Compound & Symmetry & Theory & Lattice parameter a [Å] & Cell parameter along the c axis [Å] \\
\hline
La$_4$AgZn$_2$Al & R$\bar{3}$m, #166 & r2SCAN & 5.352 & 26.26 \\